Calculated properties

Crystal; System; Functional; Remark; Result
amorphous multicomponent oxide with In, Ga and Zn cations in a mole ratio of 5:1:6; "Zn atom (neighbours O at 1.96, 2.03 and 2.03 Å; H at 1.68 Å; nearest metal Zn at 2.87 Å; 1.68 Å from the defect) at two interstitial H from a split H2 (charge 0; as one H on metal and a hydroxyl; the metals nearest to either H are Zn at 1.7 Å, Zn at 1.8 Å, In at 2.7 Å, Zn at 2.7 Å and Zn at 2.7 Å)"; r²SCAN; "such values missed their lab check; a learned potential made the glass"; "QCC C_Q for Zn-67 13.8 MHz; quadrupolar asymmetry 0.85"
amorphous GaZnO_x (Ga/Zn = 1/2); "Zn atom (bonded to 4 O; 3.23 Å from the defect) at an O vacancy (charge +2; the missing O was bonded to 1 Ga and 2 Zn; nearest metals Zn at 2.0 Å, Ga at 2.0 Å, Zn at 2.2 Å, Ga at 3.2 Å and Zn at 3.2 Å)"; r²SCAN; "such values missed their lab check; a learned potential made the glass; includes a lasting rearrangement of the glass"; "QCC C_Q for Zn-67 -9.2 MHz; quadrupolar asymmetry 0.75"
amorphous Ga-Zn oxide (Ga:Zn = 1:5); "Zn atom (bonded to 4 O and 1 H; to 4 O without the defect; 1.77 Å from the defect) at an O vacancy holding one H (charge -1; as H on metal; the missing O was bonded to 1 Ga and 3 Zn; nearest metals Ga at 1.7 Å, Zn at 1.8 Å, Zn at 2.3 Å, Zn at 2.6 Å and Zn at 3.1 Å)"; HSE06 on r²SCAN geometries; "such values missed their lab check; a learned potential made the glass; it may ionize in a larger cell; metals trap two of the electrons, and in HSE06 such forms are almost never as stable as charge +1; the sign means little, as η is near 1"; QCC C_Q for Zn-67 -24.3 MHz
amorphous multicomponent oxide with In, Ga and Zn cations in a mole ratio of 2:1:3; "Zn atom (neighbours O at 1.94, 1.97 and 2.03 Å; H at 1.67 Å; nearest metal Zn at 2.91 Å; 1.67 Å from the defect) at interstitial H (charge -1; as H on metal; nearest metals Zn at 1.7 Å, Ga at 1.8 Å, In at 2.6 Å, Ga at 3.0 Å and Zn at 3.0 Å)"; LAK on r²SCAN geometries; "such values missed their lab check; a learned potential made the glass; usually not the lowest form at this charge"; "QCC C_Q for Zn-67 14.2 MHz; quadrupolar asymmetry 0.80"
amorphous InZnO_x (In/Zn = 1/1); "Zn atom (bonded to 4 O; 3.28 Å from the defect) at an O vacancy with one H 4.1 Å away (charge -1; as H on metal; the missing O was bonded to 2 In and 2 Zn; the metals nearest to the vacant site are Zn at 1.6 Å, In at 1.8 Å, In at 2.5 Å, In at 3.1 Å and Zn at 3.3 Å)"; r²SCAN; "such values missed their lab check; a learned potential made the glass; metals trap two of the electrons, and in HSE06 such forms are almost never as stable as charge +1"; "QCC C_Q for Zn-67 31.5 MHz; quadrupolar asymmetry 0.41"
amorphous InZnO_x (In/Zn = 1/5); Zn atom (bonded to 4 O at 1.96 to 2.01 Å), defect-free quenched configuration #5; LAK on r²SCAN geometries; "such values missed their lab check; a learned potential made the glass; the sign means little, as η is near 1"; QCC C_Q for Zn-67 -12.0 MHz
amorphous GaZnO_x (Ga/Zn = 1/1); Zn atom (bonded to 4 O at 1.92 to 2.12 Å), defect-free quenched configuration #7; r²SCAN with semicore states; "such values missed their lab check; a learned potential made the glass"; QCC C_Q for Zn-67 -21.7 MHz
amorphous InGaZnO4 with a low mass density of 5.24 g cm⁻³; "Zn atom (bonded to 4 O; 3.59 Å from the defect) at an O vacancy with one H 2.3 Å away (charge +1; as H on metal; the missing O was bonded to 1 In, 1 Ga and 1 Zn; the metals nearest to the vacant site are In at 2.1 Å, Zn at 2.4 Å, Ga at 3.3 Å, In at 3.5 Å and Zn at 3.7 Å)"; LAK on r²SCAN geometries; "such values missed their lab check; a learned potential made the glass; includes a lasting rearrangement of the glass"; QCC C_Q for Zn-67 -31.3 MHz
amorphous InZnO_x (In/Zn = 1/2); "Zn atom (neighbours O at 1.98, 1.99 and 2.01 Å; H at 1.76 Å; nearest metal Zn at 2.96 Å; 1.76 Å from the defect) at an O vacancy holding two H (charge +2; as one H on metal and a hydroxyl; the missing O was bonded to 1 In and 3 Zn; nearest metals Zn at 1.9 Å, Zn at 2.0 Å, In at 2.2 Å, Zn at 2.2 Å and Zn at 2.8 Å)"; LAK on r²SCAN geometries; "such values missed their lab check; a learned potential made the glass"; "QCC C_Q for Zn-67 -17.2 MHz; quadrupolar asymmetry 0.69"
amorphous In-Zn oxide (In:Zn = 1:3); "Zn atom (neighbours O at 2.01, 2.04, 2.05 and 2.13 Å; H at 1.76 Å; nearest metal Zn at 2.78 Å; 1.76 Å from the defect) at an O vacancy holding one H (charge +1; as H on metal; the missing O was bonded to 1 In and 3 Zn; nearest metals Zn at 1.8 Å, Zn at 2.0 Å, In at 2.4 Å, Zn at 2.5 Å and Zn at 3.0 Å)"; LAK on r²SCAN geometries; "such values missed their lab check; a learned potential made the glass"; "QCC C_Q for Zn-67 -18.0 MHz; quadrupolar asymmetry 0.13"
amorphous GaZnO_x (Ga/Zn = 2/1); Zn atom (bonded to 4 O at 1.88 to 2.37 Å), defect-free quenched configuration #5; LAK on r²SCAN geometries; "such values missed their lab check; a learned potential made the glass"; QCC C_Q for Zn-67 39.5 MHz
amorphous In-Ga-Zn oxide (In:Ga:Zn = 1:1:4); "Zn atom (bonded to 4 O; 3.89 Å from the defect) (the lower in coupling of 2 such) at an O vacancy with one H 4.2 Å away (charge -1; as H on metal; the missing O was bonded to 1 In and 3 Zn; the metals nearest to the vacant site are Ga at 1.5 Å, In at 1.8 Å, Zn at 2.5 Å, Zn at 2.6 Å and Zn at 3.3 Å)"; r²SCAN; "such values missed their lab check; a learned potential made the glass; metals trap two of the electrons, and in HSE06 such forms are almost never as stable as charge +1"; "QCC C_Q for Zn-67 -22.7 MHz; quadrupolar asymmetry 0.83"